{"formula": "CdAg2", "sg": "Fd-3m", "xc": "DFT-PBE", "volumetric mass density [g/cc]": 9.013, "average distance from each atom to its closest neighbor [angstrom]": 2.935, "unit-cell edge length a [angstrom]": 7.850, "average Cd-site bond length (16 nearest neighbors) [angstrom]": 3.290}
{"formula": "rock-salt LaAs", "sg": "Fm-3m", "case": "-3.6% biaxial strain in the (001) plane", "xc": "DFT-PBE", "volumetric mass density [g/cc]": 6.365, "average distance from each atom to its closest neighbor [angstrom]": 2.985, "minimum first-shell coordination distance d_min of As [angstrom]": 2.985, "longest As bond length in the first coordination shell [angstrom]": 3.131, "lattice strain Δd/d0 of the (001) planes [%]": 1.117}
{"formula": "zirconium silicate", "sg": "P21212", "experimental value": "ZrSiO4 (phase not stated): density 4.6 g/cm³ (293 K)", "xc": "DFT-PBEsol", "volumetric mass density [g/cc]": 5.066, "average distance from each atom to its closest neighbor [angstrom]": 1.816, "unit-cell edge length a [angstrom]": 4.503, "lattice parameter b [angstrom]": 4.932, "unit-cell edge length c [angstrom]": 5.411, "average Zr-site bond length (6 nearest neighbors) [angstrom]": 2.076}
{"formula": "rubidium indium copper chloride Rb2InCuCl6", "sg": "Fm-3m", "case": "-1.2% (001) biaxial strain", "xc": "DFT (r2SCAN)", "volumetric mass density [g/cc]": 3.652, "average distance from each atom to its closest neighbor [angstrom]": 2.689, "minimum first-shell coordination distance d_min of Cu [angstrom]": 2.444, "longest Cu bond length in the first coordination shell [angstrom]": 2.598, "lattice strain Δd/d0 of the (001) planes [%]": 1.758}
{"formula": "Ge2AsScO5", "sg": "P3m1", "xc": "rev-vdW-DF2", "volumetric mass density [g/cc]": 4.357, "average distance from each atom to its closest neighbor [angstrom]": 1.996, "unit-cell edge length a [angstrom]": 3.279, "unit-cell edge length c [angstrom]": 14.13, "average As-site bond length (3 nearest neighbors) [angstrom]": 2.065}
{"formula": "lanthanum scandium oxide La2ScO2", "sg": "I4/mmm", "xc": "DFT (r2SCAN)", "remark": "doubtful: a missing or small moment may come from starting with too little spin, or none", "volumetric mass density [g/cc]": 4.251, "average distance from each atom to its closest neighbor [angstrom]": 2.691, "unit-cell edge length a [angstrom]": 4.021, "unit-cell edge length c [angstrom]": 17.14, "average Sc-site bond length (20 nearest neighbors) [angstrom]": 4.366}
{"formula": "Lu2Pd2Sn", "sg": "P4/mbm", "xc": "DFT (r2SCAN)", "volumetric mass density [g/cc]": 10.84, "average distance from each atom to its closest neighbor [angstrom]": 2.826, "unit-cell edge length a [angstrom]": 7.590, "unit-cell edge length c [angstrom]": 3.623, "average Sn-site bond length (14 nearest neighbors) [angstrom]": 3.283}
{"formula": "scandium vanadium nitride Sc3V3N8", "sg": "P-6", "xc": "DFT-PBEsol", "volumetric mass density [g/cc]": 3.324, "average distance from each atom to its closest neighbor [angstrom]": 1.820, "unit-cell edge length a [angstrom]": 8.378, "unit-cell edge length c [angstrom]": 3.285, "average Sc-site bond length (4 nearest neighbors) [angstrom]": 2.054}
{"formula": "magnesium cadmium tin sulfide MgCd2SnS4", "sg": "P3m1", "xc": "DFT (r2SCAN)", "volumetric mass density [g/cc]": 3.877, "average distance from each atom to its closest neighbor [angstrom]": 2.542, "unit-cell edge length a [angstrom]": 4.124, "unit-cell edge length c [angstrom]": 14.43, "average Sn-site bond length (4 nearest neighbors) [angstrom]": 2.818}
{"formula": "ZrNbCN", "sg": "R3m", "xc": "DFT-PBE", "volumetric mass density [g/cc]": 7.409, "average distance from each atom to its closest neighbor [angstrom]": 2.252, "unit-cell edge length a [angstrom]": 3.214, "unit-cell edge length c [angstrom]": 15.80, "average Nb-site bond length (6 nearest neighbors) [angstrom]": 2.249}
{"formula": "Mo-Rh compound MoRh9", "sg": "P-6m2", "xc": "DFT (r2SCAN)", "volumetric mass density [g/cc]": 12.19, "average distance from each atom to its closest neighbor [angstrom]": 2.670, "unit-cell edge length a [angstrom]": 2.717, "unit-cell edge length c [angstrom]": 21.78, "average Rh-site bond length (12 nearest neighbors) [angstrom]": 2.702}
{"formula": "strontium lead titanium oxide Sr2PbTiO6", "sg": "P4/mmm", "xc": "DFT-PBEsol", "volumetric mass density [g/cc]": 6.518, "average distance from each atom to its closest neighbor [angstrom]": 2.149, "unit-cell edge length a [angstrom]": 5.725, "unit-cell edge length c [angstrom]": 4.090, "average Pb-site bond length (6 nearest neighbors) [angstrom]": 2.097}
{"formula": "In4BP3Sb2", "sg": "R3m", "xc": "DFT-PBEsol", "volumetric mass density [g/cc]": 5.156, "average distance from each atom to its closest neighbor [angstrom]": 2.487, "unit-cell edge length a [angstrom]": 4.150, "unit-cell edge length c [angstrom]": 52.25, "average B-site bond length (4 nearest neighbors) [angstrom]": 2.395}
{"formula": "Cd-Li-Bi compound CdLiBi", "sg": "P4/nmm", "xc": "DFT-PBEsol", "volumetric mass density [g/cc]": 7.968, "average distance from each atom to its closest neighbor [angstrom]": 2.967, "unit-cell edge length a [angstrom]": 4.424, "unit-cell edge length c [angstrom]": 6.991, "average Cd-site bond length (9 nearest neighbors) [angstrom]": 3.061}
{"formula": "rock-salt lanthanum nitride", "sg": "Fm-3m", "experimental value": "density 6.9 g/cm³ (cubic, theoretical), a = 5.295 Å (NaCl type)", "xc": "DFT-PBEsol", "volumetric mass density [g/cc]": 7.003, "average distance from each atom to its closest neighbor [angstrom]": 2.627, "unit-cell edge length a [angstrom]": 5.254, "average N-site bond length (6 nearest neighbors) [angstrom]": 2.627}
{"formula": "rock-salt sodium chloride", "experimental value": "density 2.17 g/cm³ (rock salt), a = 5.63 Å (X-ray diffraction)", "xc": "DFT-PBEsol", "volumetric mass density [g/cc]": 2.200, "average distance from each atom to its closest neighbor [angstrom]": 2.804, "unit-cell edge length a [angstrom]": 5.608, "average Cl-site bond length (6 nearest neighbors) [angstrom]": 2.804}
{"formula": "lead manganese telluride PbMnTe2", "sg": "C2/m", "xc": "DFT-PBE", "volumetric mass density [g/cc]": 7.286, "average distance from each atom to its closest neighbor [angstrom]": 3.009, "unit-cell edge length a [angstrom]": 7.514, "lattice parameter b [angstrom]": 4.319, "unit-cell edge length c [angstrom]": 7.692, "lattice parameter β (conventional cell) [deg]": 109.2}
{"formula": "titanium aluminum ruthenium oxide Ti2AlRuO6", "sg": "R3", "xc": "DFT-PBE", "volumetric mass density [g/cc]": 5.225, "average distance from each atom to its closest neighbor [angstrom]": 1.936, "unit-cell edge length a [angstrom]": 4.998, "unit-cell edge length c [angstrom]": 14.10, "average Ti-site bond length (6 nearest neighbors) [angstrom]": 2.035}
{"formula": "MoSeS", "sg": "P-6m2", "xc": "PBE+D3(BJ)", "volumetric mass density [g/cc]": 6.214, "average distance from each atom to its closest neighbor [angstrom]": 2.454, "unit-cell edge length a [angstrom]": 3.210, "unit-cell edge length c [angstrom]": 24.79, "average Mo-site bond length (6 nearest neighbors) [angstrom]": 2.463}
{"formula": "cubic aluminum nitride", "sg": "F-43m", "experimental value": "a = 4.38 Å (zincblende, 298 K); AlN (hexagonal, P63mc): density 3.25 g/cm³ (293 K)", "xc": "DFT-PBE", "volumetric mass density [g/cc]": 3.189, "average distance from each atom to its closest neighbor [angstrom]": 1.907, "unit-cell edge length a [angstrom]": 4.403, "average Al-site bond length (4 nearest neighbors) [angstrom]": 1.907}
{"formula": "wurtzite indium arsenide", "sg": "P63mc", "experimental value": "InAs (zincblende, F-43m): density 5.67 g/cm³ (300 K)", "xc": "DFT-PBEsol", "remark": "doubtful", "volumetric mass density [g/cc]": 5.576}
{"formula": "Pb2HfTiSe6", "sg": "Pmm2", "xc": "DFT-PBE", "volumetric mass density [g/cc]": 6.147, "average distance from each atom to its closest neighbor [angstrom]": 2.577, "unit-cell edge length a [angstrom]": 5.016, "lattice parameter b [angstrom]": 9.958, "unit-cell edge length c [angstrom]": 6.028, "mean radius of the first coordination shell around the selenium site [angstrom]": 2.573}
{"formula": "ZnSnSeTe", "sg": "P-6m2", "xc": "r2SCAN+rVV10", "volumetric mass density [g/cc]": 4.714, "average distance from each atom to its closest neighbor [angstrom]": 2.648, "unit-cell edge length a [angstrom]": 4.196, "unit-cell edge length c [angstrom]": 18.05, "average Zn-site bond length (3 nearest neighbors) [angstrom]": 2.500}
{"formula": "TaWN2", "sg": "P-6m2", "xc": "DFT-PBE", "volumetric mass density [g/cc]": 15.35, "average distance from each atom to its closest neighbor [angstrom]": 2.212, "unit-cell edge length a [angstrom]": 2.912, "unit-cell edge length c [angstrom]": 5.785, "average Ta-site bond length (6 nearest neighbors) [angstrom]": 2.229}
{"formula": "zirconium niobium silicide ZrNbSi2", "sg": "Pmc21", "xc": "DFT-PBEsol", "volumetric mass density [g/cc]": 6.179, "average distance from each atom to its closest neighbor [angstrom]": 2.535, "unit-cell edge length a [angstrom]": 3.738, "lattice parameter b [angstrom]": 5.148, "unit-cell edge length c [angstrom]": 6.711, "average Nb-site bond length (7 nearest neighbors) [angstrom]": 2.700}
{"formula": "ordered Cd0.25Zn0.75S", "sg": "P3m1", "xc": "DFT-PBEsol", "volumetric mass density [g/cc]": 4.413, "average distance from each atom to its closest neighbor [angstrom]": 2.340, "unit-cell edge length a [angstrom]": 3.858, "unit-cell edge length c [angstrom]": 12.75, "average Cd-site bond length (4 nearest neighbors) [angstrom]": 2.480}
{"formula": "cesium lanthanum bromide Cs3LaBr6", "sg": "Fm-3m", "xc": "DFT (r2SCAN)", "volumetric mass density [g/cc]": 3.355, "average distance from each atom to its closest neighbor [angstrom]": 3.277, "unit-cell edge length a [angstrom]": 12.63, "average La-site bond length (6 nearest neighbors) [angstrom]": 2.919}
{"formula": "cesium silver bismuth fluoride Cs2AgBiF6", "sg": "Fm-3m", "xc": "DFT-PBEsol", "volumetric mass density [g/cc]": 5.726, "average distance from each atom to its closest neighbor [angstrom]": 2.476, "unit-cell edge length a [angstrom]": 9.314, "average Ag-site bond length (6 nearest neighbors) [angstrom]": 2.404}
{"formula": "scandium oxide", "sg": "Fdd2", "experimental value": "Sc2O3 (cubic, Ia-3): density 3.86 g/cm³ (293 K)", "xc": "DFT-PBEsol", "volumetric mass density [g/cc]": 4.171, "average distance from each atom to its closest neighbor [angstrom]": 2.061, "unit-cell edge length a [angstrom]": 9.985, "lattice parameter b [angstrom]": 14.50, "unit-cell edge length c [angstrom]": 3.033, "average Sc-site bond length (4 nearest neighbors) [angstrom]": 2.100}
{"formula": "cobalt platinum fluoride CoPtF4", "sg": "Cmmm", "xc": "DFT-PBE", "volumetric mass density [g/cc]": 6.699, "average distance from each atom to its closest neighbor [angstrom]": 2.062, "unit-cell edge length a [angstrom]": 7.010, "lattice parameter b [angstrom]": 7.134, "unit-cell edge length c [angstrom]": 3.272, "average Pt-site bond length (6 nearest neighbors) [angstrom]": 2.250}
{"formula": "TlSbGe2N4", "sg": "I-4", "xc": "DFT-PBEsol", "volumetric mass density [g/cc]": 7.533, "average distance from each atom to its closest neighbor [angstrom]": 2.022, "unit-cell edge length a [angstrom]": 5.316, "unit-cell edge length c [angstrom]": 8.228, "average Sb-site bond length (4 nearest neighbors) [angstrom]": 2.424}
{"formula": "Mg-In compound MgIn", "sg": "R-3m", "xc": "DFT-PBEsol", "volumetric mass density [g/cc]": 5.068, "average distance from each atom to its closest neighbor [angstrom]": 3.047, "unit-cell edge length a [angstrom]": 3.340, "unit-cell edge length c [angstrom]": 14.16, "average Mg-site bond length (6 nearest neighbors) [angstrom]": 3.047}